Ba1 Bi1 Cl1 O2 (No. 63), p-type conduction
functional: r2SCAN + SOC
thermopower at 900 K for a doping level of 1e+18 cm⁻³: 764 μV/K
thermopower at 900 K for a doping level of 1e+19 cm⁻³: 565 μV/K
thermopower at 900 K for a doping level of 1e+20 cm⁻³: 367 μV/K
thermopower at 900 K for a doping level of 1e+21 cm⁻³: 167 μV/K

strontium metavanadate (SrV$_2$O$_6$) (No. 162), p-type conduction
functional: r2SCAN + SOC
thermopower at 900 K for a doping level of 1e+18 cm⁻³: 860 μV/K
thermopower at 900 K for a doping level of 1e+19 cm⁻³: 662 μV/K
thermopower at 900 K for a doping level of 1e+20 cm⁻³: 464 μV/K
thermopower at 900 K for a doping level of 1e+21 cm⁻³: 270 μV/K

S2 Sn1 Sr2 Te2 (No. 11), electrons in the conduction band
functional: r2SCAN + SOC
remark: The undoped crystal's own electrons and holes change the coefficient by 10 μV/K or more up to 10¹⁸ per cm³ at 600 K and up to 10¹⁹ at 900 K, and the second set's often at heavier doping and lower temperature too. Those values hang on the gap, and on giving electrons and holes the same relaxation time. r2SCAN usually makes a gap too narrow. HSE06 gives these bands a gap of 0.87 eV
thermopower at 900 K for a doping level of 1e+18 cm⁻³: -259 μV/K
thermopower at 900 K for a doping level of 1e+19 cm⁻³: -356 μV/K
thermopower at 900 K for a doping level of 1e+20 cm⁻³: -197 μV/K
thermopower at 900 K for a doping level of 1e+21 cm⁻³: -76 μV/K

strontium zinc oxide (SrZnO$_2$) (No. 62), p-type conduction
functional: r2SCAN + SOC
thermopower at 900 K for a doping level of 1e+18 cm⁻³: 810 μV/K
thermopower at 900 K for a doping level of 1e+19 cm⁻³: 611 μV/K
thermopower at 900 K for a doping level of 1e+20 cm⁻³: 413 μV/K
thermopower at 900 K for a doping level of 1e+21 cm⁻³: 218 μV/K

H6 N2 Se4 Zn1 (No. 4), electrons in the conduction band
functional: r2SCAN + SOC
thermopower at 900 K for a doping level of 1e+18 cm⁻³: -653 μV/K
thermopower at 900 K for a doping level of 1e+19 cm⁻³: -463 μV/K
thermopower at 900 K for a doping level of 1e+20 cm⁻³: -267 μV/K
thermopower at 900 K for a doping level of 1e+21 cm⁻³: -102 μV/K

Sc2TiO5 (Cmcm), electrons
functional: HSE06 + SOC
thermopower at 900 K for a doping level of 1e+18 cm⁻³: -856 μV/K
thermopower at 900 K for a doping level of 1e+19 cm⁻³: -657 μV/K
thermopower at 900 K for a doping level of 1e+20 cm⁻³: -459 μV/K
thermopower at 900 K for a doping level of 1e+21 cm⁻³: -259 μV/K

Cd1 Se4 Zn3 (No. 38), electrons in the conduction band
functional: HSE06 + SOC
thermopower at 900 K for a doping level of 1e+18 cm⁻³: -382 μV/K
thermopower at 900 K for a doping level of 1e+19 cm⁻³: -195 μV/K
thermopower at 900 K for a doping level of 1e+20 cm⁻³: -66 μV/K

chalcopyrite AgAlSe2 (I-42d), holes
functional: r2SCAN + SOC
thermopower at 900 K for a doping level of 1e+18 cm⁻³: 787 μV/K
thermopower at 900 K for a doping level of 1e+19 cm⁻³: 588 μV/K
thermopower at 900 K for a doping level of 1e+20 cm⁻³: 391 μV/K
thermopower at 900 K for a doping level of 1e+21 cm⁻³: 199 μV/K